Simulation summary

- gas-phase dissociative ionization e⁻ + SiBr(NMe2)3 → Si(NMe2)3⁺ + Br + 2 e⁻: r2SCAN-D4//ωB97X-D3(BJ) (remark: not checked against measurements) thermochemical onset at 0 K 9.27 eV
- wurtzite aluminium nitride, substitutional Co impurity at the Al site: HSE06 (remark: this method missed its lab check on levels) PL band width W(300 K) for electron capture by the 0 state 0.59 eV
- one phosphorus atom incorporated on the iridium sublattice of IrSi at 0.6 Å below the silicon-terminated (011) face, off-site relaxation of P, indices for a cell with b < a < c: rev-vdW-DF2 height of the phosphorus atom over the uppermost atoms of the pristine surface 0.79 Å, P off-centering distance 1.55 Å, distance between P and the closest Si atom 2.33 Å, distance between P and the closest Ir atom 2.35 Å, net Bader charge of P -0.55 e, Δr_max (host atoms) 0.92 Å
- gas-phase reaction Be(NH2)2 → Be(NH2) + NH2: ωB97M(2)//PBE0-D3(BJ) (remark: not checked against measurements) bond strength as the dissociation enthalpy at T = 298 K 484.9 kJ/mol
- reaction Sn(OH)2(g) + e⁻ → Sn(OH)⁺(g) + OH(g) + 2e⁻: ωB97M-V//ωB97X-D3(BJ) (remark: not checked against measurements) thermochemical onset at 0 K 10.76 eV
- sigma-5 (210)[001] symmetric tilt grain boundary in fcc Cu with H impurity, solute coverage of one atom per 0.86 nm²: RPBE (remark: the same calculation in r2SCAN missed its lab check) ΔE_seg for the lowest-energy segregation site, bulk Cu interstitial reference (negative = attractive) -0.21 eV
- gas-phase dissociation TiCpMe → TiMe + Cp: r2SCAN-D4//ωB97X-D3(BJ) (remark: not checked against measurements) dissociation energy at 0 K 4.10 eV
- the gas-phase dissociative ionization e⁻ + Si(SiMe3)Cl2 → Si(SiMe3)Cl + Cl⁺ + 2 e⁻: CCSD(T)//ωB97X-D3(BJ) (remark: not checked against measurements) thermochemical onset at 0 K 16.56 eV
- a free-standing (001) film of 6 cation layers cut from tetragonal (P42/nmc) HfO2, indexed on a 3.6 × 3.6 × 5.2 Å cell, with 1 HF taken up on each face per 25 Å² cell: r2SCAN+rVV10 (remark: not checked against measurements; the film left that phase as it relaxed, and what it became depends on the search; sensitive to the arrangement of H) mean M–(μ_2-F) bond distance on the face with the lower vacuum energy level 2.11 Å, mean Bader (AIM) charge per F atom bonded to 2 cations at the face whose vacuum level lies lower -0.75 e, mean M–(μ_2-O) bond distance on the face with the lower vacuum energy level 1.99 Å, mean Bader (AIM) charge per O atom bonded to 2 cations at the face whose vacuum level lies lower -1.26 e, mean M–(μ_3-O) bond distance on the face with the lower vacuum energy level 2.08 Å, mean Bader (AIM) charge per O atom bonded to 3 cations at the face whose vacuum level lies lower -1.31 e
- WRh3 (P63/mmc): RPBE lattice constant a 5.5346 Å, c-axis lattice parameter 4.3942 Å; vs measured: a = 5.453, c = 4.35 Å (MgCd3 type, ordered by annealing at 1200 C, X-ray diffraction)
- Zn-Mo co-doped wurtzite GaN with 6.25% Zn and 2.08% Mo on the cation sites, fully relaxed Ga44Zn3MoN48 supercell, one special quasi-random structure: LDA (remark: not checked against measurements) c-axis longitudinal speed of sound under open-circuit conditions 7.85 km s⁻¹
- single K adatom on a freestanding 1T-SnS2 monolayer: r2SCAN+rVV10 with spin–orbit coupling (remark: a shallow level, mostly set by the cell's size; depends on the cell's size; such values missed their lab check) trap level E_t − E_v (+/0) 1.60 eV, trap depth E_c − E_t (+/0) 0.35 eV, CTL (+1/0) w.r.t. vacuum -5.51 eV
- N on O's site in amorphous In-Ga-Zn oxide (In:Ga:Zn = 4:2:3), at an O site originally bonded to Zn at 1.90 Å, In at 2.05 Å, In at 2.19 Å, Fermi level at the conduction band minimum, against ½N2 and ½O2: r²SCAN (remark: a learned potential made the glass; not checked against measurements, and a related check on crystals missed; one site in one model; may include the glass's own relaxation) energy required to form the defect in charge state +1 4.79 eV, energy required to form the defect in charge state -1 4.14 eV
- a shorted capacitor of wurtzite Al0.67Sc0.33N (0001) between Si-ended NiSi2(111) electrodes, 8 cation planes thick, ordered alloy with zigzag chains of the rarer cation, fluorite-type NiSi2 strained to fit the film, abrupt single-domain model, polarized from bottom to top, with one N moved from the film's outermost layer into the electrode at the bottom interface, one per 83 Å², neutral cell, planes counted from the interface that the polarization points away from: r2SCAN+rVV10 (remark: not checked against measurements; an electrode reconstructed; the defect is spread over several sites) PDOS of cation plane 1 at the Fermi level 0.034 per eV per cation, PDOS of cation plane 2 at the Fermi level 0.0028 per eV per cation, PDOS of cation plane 3 at the Fermi level 0.00032 per eV per cation, PDOS of cation plane 4 at the Fermi level 4.5e-05 per eV per cation, PDOS of cation plane 5 at the Fermi level 8e-05 per eV per cation, PDOS of cation plane 6 at the Fermi level 0.00037 per eV per cation
- AlSb (F-43m), interstitial Mg: r2SCAN+rVV10 (remark: the guest may have taken a host atom's site) QTAIM charge of the Mg atom with the defect in the 0 charge state 1.53 e
- wurtzite AlN doped with 4.17% Yb on the cation sites, zero stress, single Al46Yb2N48 SQS, monodomain state: PBEsol (remark: the same calculation in r2SCAN+rVV10 missed its lab check) piezoelectric charge constant d33 7.1 pm/V, piezoelectric charge constant d31 -2.9 pm/V, piezoelectric charge constant d15 -3.3 pm/V, d33,f of a substrate-clamped film along the c axis 5.06 pm/V